First-principles data

Within r²SCAN, Nb_{Ga} in cubic Ga7AlAs8 (F-43m, No. 216) (an ordered alloy, on the 4a site with 4 As neighbours at a mean 2.46 Å) is found to have a Q_Bader(Nb), q = +2 of 1.45 e, a Q_Bader(Nb), q = +1 of 1.36 e and a Q_Bader(Nb), q = 0 of 1.23 e.